{"formula": "a-SiO2 slab with 4.1 surface OH per nm²", "case": "tricarbonyl(trimethylenemethane)ruthenium adsorbed on a full inhibitor layer of 1,2,4-triazole (bound by triazole + OH* → C2H2N3* + H2O; 3.4 per nm²), less one molecule per cell,, surface cell area 1.45 nm²", "xc": "transition-state theory on rev-vdW-DF2//r2SCAN+rVV10", "remark": "not checked against measurements; one patch of a glass that a learned potential made; the slab has a lower form; with estimated vibrations", "Arrhenius Ea for molecular desorption at 250 °C [eV]": 0.49, "log10 of the rate coefficient for molecular desorption in s⁻¹ at 150 °C": 11.6, "log10 of the rate coefficient for molecular desorption in s⁻¹ at 250 °C": 12.8}